Within r²SCAN, 2H-MoSeS is found to have a powder d of 21.5 pm/V, a largest d with pump and harmonic polarised alike of 47.6 pm/V and a Miller ratio of 0.014 pm/V. InPdMg$_{2}$ (P4/mmm, #123) was studied in r²SCAN, where its plasma energy (a) equals 7.1 eV and its plasma energy (c) equals 7.1 eV.